Computed values

| Compound | Functional | Remark | Result |
|---|---|---|---|
| the reaction SiCl* → Cl* + Si* on Ru(0001) | harmonic transition-state theory on RPBE//rev-vdW-DF2 | - | log10(k$_1$/s⁻¹), forward step, T = 200 °C 4.6; log10(k$_1$/s⁻¹), forward step, T = 300 °C 6.0; log10(k$_1$/s⁻¹), forward step, T = 400 °C 6.9; common logarithm of the rate constant of the back reaction in s⁻¹ per site, at 300 °C and unit coverages 7.1 |
| the reaction CHNH* → CNH* + H* on Mo(110) | harmonic transition-state theory on rev-vdW-DF2 | this method missed its lab check on barriers | log10(k$_1$/s⁻¹), forward step, T = 200 °C 2.6; log10(k$_1$/s⁻¹), forward step, T = 300 °C 4.5; log10(k$_1$/s⁻¹), forward step, T = 400 °C 5.9; common logarithm of the rate constant of the back reaction in s⁻¹ per site, at 300 °C and unit coverages 3.1 |
| reaction Rh(CH2CHCHCH2)(Cp)* → Rh(CH2CHCHCH)(Cp)* + H* on Rh(111) | harmonic transition-state theory on RPBE//rev-vdW-DF2 | DFT didn't follow the whole path | log10(k$_1$/s⁻¹), forward step, T = 200 °C 4.3; log10(k$_1$/s⁻¹), forward step, T = 300 °C 5.7; log10(k$_1$/s⁻¹), forward step, T = 400 °C 6.7; common logarithm of the rate constant of the back reaction in s⁻¹ per site, at 300 °C and unit coverages -1.0; reactive sticking coefficient at 300 °C (log10) -6.9 |
| the reaction CH3CH2OH* → CH2CH2OH* + H* on Ir(111) | harmonic transition-state theory on optB88-vdW//rev-vdW-DF2 | the same calculation in rev-vdW-DF2 missed its lab check on barriers | log10(k$_1$/s⁻¹), forward step, T = 200 °C 5.1; log10(k$_1$/s⁻¹), forward step, T = 300 °C 6.3; log10(k$_1$/s⁻¹), forward step, T = 400 °C 7.1; common logarithm of the rate constant of the back reaction in s⁻¹ per site, at 300 °C and unit coverages 5.3; reactive sticking coefficient at 300 °C (log10) -3.5 |